crystal, system, functional, remark, "ΔΔE_TS (covered − clean, each vs. gas phase) [eV]"
reaction Ru(cymene)(chd)* + O* → Ru(cyclo[C(CH(CH3)2)CHCHC(CH2)CHCH])(chd)* + OH* on Ru(0001) precovered with 7.5 O per nm², "1.59 nm² cell, chd: 1,3-cyclohexadiene, cymene: p-cymene", RPBE//rev-vdW-DF2, it binds differently on the clean surface; the clean surface's cell may differ in width, 0.34
the reaction Ni(CH2CHCH2)2* → Ni(CH2CHCH2)(CH2CHCH)* + H* on Ni/Si-terminated NiSi(111) precovered with 2.6 Si per nm², 1.16 nm² cell, rev-vdW-DF2, "this method missed its lab check on clean surfaces' barriers; the barrier may be too low, as DFT didn't follow the whole path; it binds differently on the clean surface", 1.53
"*MoOCl4 → *MoCl4 + *O on CO*-precovered Mo(110), 5.3 CO* nm⁻²", surface cell area 1.12 nm², r²SCAN+rVV10//rev-vdW-DF2, "the same calculation in rev-vdW-DF2 missed its lab check on clean surfaces' barriers; the saddle has no imaginary mode on a rigid slab; the layer rearranges into a higher form than its reference, and a lower one may exist; further bonds break past the saddle", 1.14
N2H4* + F* → NH2NH* + HF* over Rh(111) at an F precoverage of 9.9 per nm², surface cell area 1.01 nm², rev-vdW-DF2, this method missed its lab check on clean surfaces' barriers; it binds differently on the clean surface, -0.80